Simulation summary

## Ag8Cu7Al (P3m1), -0.75% uniaxial strain along [11-20]
EAM (force field) results
elastic strain energy: 0.255 meV per atom
uniaxial stress (+ tensile, − compressive): -0.730 GPa

## 39R-silicon carbide, +4.5% (0001) biaxial strain, out-of-plane dimension fixed
Tersoff (force field) results
elastic strain energy: 71.71 meV per atom
avg. in-plane stress (+ = tension): 22.34 GPa

## GeSb2Te4 (R-3m), +1% biaxial strain in the (0001) plane, other dimensions held
WC results
elastic strain energy: 2.026 meV per atom
avg. in-plane stress (+ = tension): 1.078 GPa

## K2MgHfO4 (C2/m, #12), uniaxial strain ε = -2% along [001]
DFT-PBE results
elastic strain energy: 2.660 meV per atom
uniaxial stress (+ tensile, − compressive): -3.065 GPa

## CdZnSeTe (P3m1, #156), biaxially strained by +2.25% in the (11-20) plane
Stillinger-Weber (force field) results
elastic strain energy: 8.601 meV per atom
avg. in-plane stress (+ = tension): 2.157 GPa

## LaLuO3 (lanthanum lutetium oxide) (P3m1, #156), biaxially strained by +2% in the (0001) plane
WC results
elastic strain energy: 8.959 meV per atom
avg. in-plane stress (+ = tension): 5.020 GPa

## SnSi3C2Ge2 (Cm, #8), uniaxial strain ∥ [100]: +2%, transverse dimensions constant
PET-OMat-S (machine-learned potential) results
elastic strain energy: 4.391 meV per atom
uniaxial stress (+ tensile, − compressive): 4.123 GPa

## Sr2CaO3 (P-3m1, #164), biaxially strained by -2.4% in the (0001) plane
revPBE+D3 results
elastic strain energy: 11.39 meV per atom
avg. in-plane stress (+ = tension): -4.871 GPa

## Cd8SSe7 (Pm, #6), under +4.5% shear between [100] and [001]
DFT-PBEsol results
elastic strain energy: 2.305 meV per atom
stress in shear: 0.587 GPa

## cubic diamond (carbon), biaxially strained by +1.5% in the (111) plane
DFT-PBE results
elastic strain energy: 9.311 meV per atom
avg. in-plane stress (+ = tension): 17.28 GPa

## B2NP (R3m, #160), uniaxial strain ∥ [0001]: +2.4%, transverse dimensions constant
rev-vdW-DF2 results
elastic strain energy: 9.028 meV per atom
uniaxial stress (+ tensile, − compressive): 13.23 GPa

## cubic perovskite LAO, +1.6% (001) biaxial strain, out-of-plane dimension fixed
r2SCAN+D4 results
elastic strain energy: 7.873 meV per atom
avg. in-plane stress (+ = tension): 7.549 GPa

## CdZnS2 (P3m1), +2.4% biaxial strain in the (0001) plane
DFT-PBE results
elastic strain energy: 7.987 meV per atom
avg. in-plane stress (+ = tension): 2.382 GPa

## B1 lead selenide, uniaxial strain ε = -2% along [111]
DFT (LDA) results
elastic strain energy: 1.463 meV per atom
uniaxial stress (+ tensile, − compressive): -0.939 GPa

## CuAlCl4 (P-42c), +3% shear strain between [001] and [110]
PET-OMat-S (machine-learned potential) results
elastic strain energy: 0.762 meV per atom
stress in shear: 0.304 GPa

## ZrTiS2Se2, free-standing 2D crystal, uniaxial strain of +1% parallel to the shortest primitive vector
DFT-PBEsol results
elastic strain energy: 0.472 meV per atom
uniaxial stress as force per unit width (positive for tension): 0.598 N/m